| crystal | symmetry | functional | remark | result |
|---|---|---|---|---|
| LiLa2SbO6 | P21/c | hybrid DFT (HSE06) | - | calculated least direct gap 6.34 eV; calculated band gap with spin-orbit coupling 6.07 eV; density 6.47 g/cm³; energy above competing phases -4 meV/atom |
| GaV2O6 | #8 | r2SCAN+U | - | calculated least direct gap 1.65 eV |
| ordered Mg0.25Hg0.5Zn0.25Te | #82 | hybrid DFT (HSE06) | - | calculated least direct gap 1.33 eV; calculated band gap with spin-orbit coupling 1.04 eV |
| Cd3BeTe4 | I-42m | hybrid DFT (HSE06) | - | calculated least direct gap 2.07 eV |
| ordered Mg0.75Cd0.25S | #215 | hybrid DFT (HSE06) | - | calculated least direct gap 3.77 eV; calculated band gap with spin-orbit coupling 3.74 eV; density 2.79 g/cm³; energy above competing phases 17 meV/atom |
| ScInTe3 | R3m | optB88-vdW | - | calculated least direct gap 0.66 eV |
| Sn4SiSe6 | Cc | hybrid DFT (HSE06) | - | calculated least direct gap 1.72 eV |
| TmSc(BO3)2 | R-3 | hybrid DFT (HSE06) | 4f levels left out | calculated least direct gap 6.61 eV; calculated band gap with spin-orbit coupling 6.61 eV |
| Zn4TeS3 | P-43m | hybrid DFT (HSE06) | - | calculated least direct gap 2.27 eV; density 4.57 g/cm³; energy above competing phases 54 meV/atom |
| Sc2TeS2 | #71 | hybrid DFT (HSE06) | - | calculated least direct gap 2.07 eV |
| Ag2HgSnTe4 | #82 | hybrid DFT (HSE06) | - | calculated least direct gap 0.47 eV |
| KBH4 | #137 | hybrid DFT (HSE06) | - | calculated least direct gap 7.41 eV |
| ordered Mg0.8Zn0.2O | #12 | hybrid DFT (HSE06) | - | calculated least direct gap 5.83 eV |
| Hg2BeTe3 | #9 | hybrid DFT (HSE06) | - | calculated least direct gap 1.17 eV |
| Ag2GeTeS2 | #9 | hybrid DFT (HSE06) | - | calculated least direct gap 1.39 eV |
| ordered Hf0.5Zr0.5O2 | #4 | hybrid DFT (HSE06) | - | calculated least direct gap 5.85 eV |